DFT results

amorphous InGaZnO4, O atom (bonded to 1 In, 1 Ga and 1 Zn; 2.80 Å from the defect) at interstitial H (charge -1; as H on metal; nearest metals Zn at 1.6 Å, Zn at 1.7 Å, Ga at 2.5 Å, Ga at 2.8 Å and In at 3.5 Å); HSE06 on r2SCAN geometries (remark: such values missed their lab check; a learned potential made the glass; usually not the lowest form at this charge; includes a lasting rearrangement of the glass); ¹⁷O quadrupolar coupling constant C_Q 4.92 MHz